- β-gallium oxide (space group C2/m, No. 12), native gallium interstitial complexed with aluminum incorporated on the gallium sublattice, charge +3, on the Ga site with 4 O at 1.84 to 1.87 Å, atom: Ga with 4 O at 1.75 to 1.92 Å and 1 Ga at 2.61 Å, part of the defect: r2SCAN ΔSCF (remark: such values missed their lab check, which had only other elements) core-level Ga 2p binding-energy shift (relative to the mean over Ga's sites in the perfect crystal) 1.77 eV, initial-state part of the Ga 2p shift (relative to the mean over Ga's sites in the perfect crystal) 1.91 eV, final-state (screening) part of the Ga 2p shift (relative to the mean over Ga's sites in the perfect crystal) -0.14 eV
- low-density non-crystalline InGaZnO4 (mass density 4.75 g/cm³), Ga atom (neighbours O at 1.81, 1.84 and 1.92 Å; H at 1.63 Å; nearest metal Zn at 2.95 Å; 1.63 Å from the defect) at an O vacancy holding one H (charge +1; as H on metal; the missing O was bonded to 2 Ga and 1 Zn; nearest metals Zn at 2.0 Å, Ga at 2.5 Å, Ga at 3.3 Å, In at 3.6 Å and In at 3.7 Å): LAK ΔSCF on r2SCAN geometries (remark: not checked against measurements; a learned potential made the glass; includes a lasting rearrangement of the glass; without the cell's charged background, about 0.2 eV higher per unit of positive charge) core-level Ga 2p binding-energy shift (relative to its element's mean in the defect-free film) 0.49 eV
- amorphous In-Ga-Zn oxide (In:Ga:Zn = 3:1:2), Ga atom (neighbours O at 1.83, 1.86, 1.90 and 1.91 Å; nearest metal In at 3.23 Å), defect-free, quenched sample 5: LAK ΔSCF on r2SCAN geometries (remark: not checked against measurements; a learned potential made the glass) core-level Ga 2p binding-energy shift (relative to its element's mean in the defect-free film) -0.06 eV
- amorphous indium gallium oxide with an atomic In:Ga ratio of 3:1, Ga atom (neighbours O at 1.88, 1.92, 1.94 and 2.11 Å; H at 1.67 Å; nearest metal In at 3.00 Å; 1.67 Å from the defect) at an O vacancy holding one H (charge -1; as H on metal; the missing O was bonded to 3 In and 1 Ga; nearest metals In at 2.0 Å, Ga at 2.1 Å, In at 2.5 Å, In at 3.3 Å and In at 3.6 Å): r2SCAN ΔSCF (remark: not checked against measurements; a learned potential made the glass; it may ionize in a larger cell; metals trap two of the electrons, and in HSE06 such forms are almost never as stable as charge +1; includes a lasting rearrangement of the glass; without the cell's charged background, about 0.2 eV higher per unit of positive charge) core-level Ga 2p binding-energy shift (relative to its element's mean in the defect-free film) 0.16 eV
- amorphous gallium zinc oxide with an atomic Ga:Zn ratio of 5:1, Ga atom (with a share of the trapped electrons; neighbours O at 1.85 and 1.92 Å; H at 1.63 Å; nearest metal Ga at 2.48 Å; 1.35 Å from the defect) at an O vacancy holding one H (charge -1; as H on metal; the missing O was bonded to 3 Ga; nearest metals Ga at 1.3 Å, Ga at 2.0 Å, Ga at 2.4 Å, Ga at 3.0 Å and Ga at 3.5 Å): r2SCAN ΔSCF (remark: not checked against measurements; a learned potential made the glass; metals trap two of the electrons, and in HSE06 such forms are almost never as stable as charge +1; without the cell's charged background, about 0.2 eV higher per unit of positive charge) core-level Ga 2p binding-energy shift (relative to its element's mean in the defect-free film) -0.70 eV
- amorphous multicomponent oxide with In, Ga and Zn cations in a mole ratio of 4:2:3, Ga atom (neighbours O at 1.83, 1.84 and 1.87 Å; H at 1.64 Å; nearest metal Ga at 3.18 Å; 1.64 Å from the defect) at an O vacancy holding one H (charge +1; as H on metal; the missing O was bonded to 2 In and 2 Ga; nearest metals Ga at 1.8 Å, Ga at 2.1 Å, In at 2.5 Å, In at 2.5 Å and Zn at 3.2 Å): r2SCAN ΔSCF (remark: not checked against measurements; a learned potential made the glass; without the cell's charged background, about 0.2 eV higher per unit of positive charge) core-level Ga 2p binding-energy shift (relative to its element's mean in the defect-free film) 0.23 eV
- amorphous indium gallium oxide with an atomic In:Ga ratio of 2:1, Ga atom (neighbours O at 1.95, 1.96, 1.97, 2.01 and 2.05 Å; H at 1.81 Å; nearest metal In at 3.12 Å; 1.81 Å from the defect) at interstitial H (charge -1; as H on metal; nearest metals Ga at 1.8 Å, In at 1.8 Å, In at 2.9 Å, Ga at 3.0 Å and Ga at 3.3 Å): LAK ΔSCF on r2SCAN geometries (remark: not checked against measurements; a learned potential made the glass; usually not the lowest form at this charge; without the cell's charged background, about 0.2 eV higher per unit of positive charge) core-level Ga 2p binding-energy shift (relative to its element's mean in the defect-free film) -0.57 eV
- amorphous multicomponent oxide with In, Ga and Zn cations in a mole ratio of 1:1:4, Ga atom (neighbours O at 1.86, 1.86 and 1.87 Å; H at 1.53 Å; nearest metal Zn at 2.88 Å; 1.53 Å from the defect) at interstitial H (charge -1; as H on metal; nearest metals Ga at 1.5 Å, Ga at 2.3 Å, Zn at 2.5 Å, Zn at 3.0 Å and Ga at 3.1 Å): HSE06 ΔSCF on r2SCAN geometries (remark: not checked against measurements; a learned potential made the glass; usually not the lowest form at this charge; without the cell's charged background, about 0.2 eV higher per unit of positive charge) core-level Ga 2p binding-energy shift (relative to its element's mean in the defect-free film) -0.40 eV
- GaN/Si3N4 heterostructure formed on the polar surfaces of GaN, Ga atom (bonded to 4 N at 1.92 to 1.97 Å; 0.8 Å into the GaN from the interface at the Ga face (0001) of GaN) in a stack: HSE06 ΔSCF (remark: atoms' shifts narrowly missed their lab check; one small model of the interface) core-level Ga 2p binding-energy shift (relative to the mean line inside the GaN) 0.13 eV
- amorphous multicomponent oxide with In, Ga and Zn cations in a mole ratio of 1:3:2, metal atom (of those within 4 Å) whose 1s level changes most at an O vacancy (charge +2): HSE06 ΔSCF on r2SCAN geometries (remark: not checked against measurements; a learned potential made the glass; without the cell's charged background, about 0.2 eV higher per unit of positive charge; some sites include a lasting rearrangement of the glass) core-level Ga 2p binding-energy shift (relative to its element's mean in the defect-free film, mean over 7 sites where that is Ga) 0.72 eV, core-level Ga 2p binding-energy shift (relative to its element's mean in the defect-free film, lowest of 7 sites where that is Ga) 0.46 eV, core-level Ga 2p binding-energy shift (relative to its element's mean in the defect-free film, highest of 7 sites where that is Ga) 0.93 eV
- wurtzite GaN (space group P63mc), interstitial N, charge -1, atom: Ga with 4 N at 1.82 to 1.96 Å, 2.8 Å from the defect: r2SCAN ΔSCF (remark: such values missed their lab check, which had only other elements) core-level Ga 2p binding-energy shift (relative to the perfect crystal) -0.92 eV, initial-state part of the Ga 2p shift (relative to the perfect crystal) -0.85 eV, final-state (screening) part of the Ga 2p shift (relative to the perfect crystal) -0.07 eV
- amorphous multicomponent oxide with In, Ga and Zn cations in a mole ratio of 1:3:6, Ga atom (neighbours O at 1.83, 1.88 and 1.88 Å; H at 1.59 Å; nearest metal Zn at 3.05 Å; 1.59 Å from the defect) at an O vacancy holding one H (charge +1; as H on metal; the missing O was bonded to 2 Ga and 2 Zn; nearest metals Ga at 1.8 Å, Ga at 2.3 Å, Zn at 2.3 Å, Zn at 2.5 Å and Zn at 3.2 Å): LAK ΔSCF on r2SCAN geometries (remark: not checked against measurements; a learned potential made the glass; without the cell's charged background, about 0.2 eV higher per unit of positive charge) core-level Ga 2p binding-energy shift (relative to its element's mean in the defect-free film) -0.06 eV
- amorphous gallium zinc oxide with an atomic Ga:Zn ratio of 2:1, Ga atom (with a share of the trapped electrons; neighbours O at 1.90, 1.98, 2.01 and 2.11 Å; nearest metal Ga at 2.61 Å; 1.56 Å from the defect) at an O vacancy (charge 0; the missing O was bonded to 3 Ga; nearest metals Ga at 1.4 Å, Ga at 1.6 Å, Ga at 2.3 Å, Ga at 3.4 Å and Zn at 3.4 Å): LAK ΔSCF on r2SCAN geometries (remark: not checked against measurements; a learned potential made the glass) core-level Ga 2p binding-energy shift (relative to its element's mean in the defect-free film) -0.29 eV
- amorphous HfO2 on an amorphous InGa3Zn2O8 substrate, Ga atom (bonded to 5 O at 1.89 to 2.03 Å; 0.2 Å into the amorphous InGa3Zn2O8 from the interface) in a stack: HSE06 ΔSCF (remark: atoms' shifts narrowly missed their lab check; one small model of the interface) core-level Ga 2p binding-energy shift (relative to the mean line inside the amorphous InGa3Zn2O8) -0.04 eV
- amorphous multicomponent oxide with In, Ga and Zn cations in a mole ratio of 1:2:1, Ga atom (neighbours O at 1.84, 1.87, 2.02 and 2.08 Å; H at 1.60 Å; nearest metal Ga at 3.08 Å; 1.6 Å from the defect) at interstitial H (charge -1; as H on metal; nearest metals Ga at 1.6 Å, Ga at 2.4 Å, Ga at 2.7 Å, Ga at 2.8 Å and Zn at 3.4 Å): HSE06 ΔSCF on r2SCAN geometries (remark: not checked against measurements; a learned potential made the glass; usually not the lowest form at this charge; without the cell's charged background, about 0.2 eV higher per unit of positive charge) core-level Ga 2p binding-energy shift (relative to its element's mean in the defect-free film) -0.56 eV
- alpha-Al2O3 (space group R-3c), Ga on Al's site next to N on O's site, charge -1, atom: Ga with 1 N at 1.83 Å and 5 O at 1.92 to 2.13 Å, part of the defect: HSE06 ΔSCF on r2SCAN geometries (remark: such values missed their lab check, which had only other elements) core-level Ga 2p binding-energy shift (relative to Ga on Al's site at charge 0) -1.06 eV
- amorphous multicomponent oxide with In, Ga and Zn cations in a mole ratio of 2:1:1, Ga atom (with a share of the trapped electrons; neighbours O at 1.85, 1.85 and 1.97 Å; nearest metal In at 2.77 Å; 5.24 Å from the defect) at interstitial H (charge -1; as a hydroxyl; nearest metals Ga at 2.4 Å, Zn at 2.6 Å, Ga at 2.6 Å, Ga at 2.6 Å and In at 2.9 Å): LAK ΔSCF on r2SCAN geometries (remark: not checked against measurements; a learned potential made the glass; the structure isn't a minimum in HSE06; metals trap two of the electrons, and in HSE06 such forms are almost never as stable as charge +1; includes a lasting rearrangement of the glass; without the cell's charged background, about 0.2 eV higher per unit of positive charge) core-level Ga 2p binding-energy shift (relative to its element's mean in the defect-free film) -0.18 eV
- SiO2 on the polar faces of GaN, Ga atom (bonded to 3 N at 1.97 to 2.12 Å and 1 Ga at 2.63 Å; 1.8 Å from the defect's centre; 6.2 Å into the GaN from the interface at the Ga face (0001) of GaN) at an N vacancy (charge -1; 5.9 Å into the GaN from the interface at the N face (000-1) of GaN) in a stack: HSE06 ΔSCF (remark: atoms' shifts narrowly missed their lab check; one small model of the interface) core-level Ga 2p binding-energy shift (relative to the same atom without the defect) -0.77 eV
- amorphous multicomponent oxide with In, Ga and Zn cations in a mole ratio of 3:1:1, Ga atom (with a share of the trapped electrons; neighbours O at 1.86, 1.89 and 1.94 Å; nearest metal In at 2.71 Å; 1.7 Å from the defect) at an O vacancy (charge 0; the missing O was bonded to 3 In and 1 Ga; nearest metals In at 1.7 Å, Ga at 1.7 Å, In at 2.6 Å, In at 2.8 Å and In at 3.5 Å): LAK ΔSCF on r2SCAN geometries (remark: not checked against measurements; a learned potential made the glass) core-level Ga 2p binding-energy shift (relative to its element's mean in the defect-free film) -0.52 eV
- amorphous multicomponent oxide with In, Ga and Zn cations in a mole ratio of 1:4:1, Ga atom (with a share of the trapped electrons; neighbours O at 1.84, 1.86 and 1.92 Å; nearest metal In at 2.59 Å; 2.91 Å from the defect) at an O vacancy holding one H (charge -1; as H on metal; the missing O was bonded to 3 Ga; nearest metals Ga at 1.8 Å, Ga at 2.0 Å, Ga at 2.3 Å, In at 2.8 Å and Ga at 2.9 Å): HSE06 ΔSCF on r2SCAN geometries (remark: not checked against measurements; a learned potential made the glass; metals trap two of the electrons, and in HSE06 such forms are almost never as stable as charge +1; includes a lasting rearrangement of the glass; without the cell's charged background, about 0.2 eV higher per unit of positive charge) core-level Ga 2p binding-energy shift (relative to its element's mean in the defect-free film) -0.37 eV
- fully strained Al0.25Ga0.75As on (001) GaAs, mean line of the regular Ga atoms inside the Al0.25Ga0.75As in a stack: r2SCAN ΔSCF on HSE06 geometries (remark: one small model of the interface; the alloy is an ordered stand-in; includes this model's interface dipole) core-level Ga 2p binding-energy shift (relative to the mean line inside the GaAs) 0.04 eV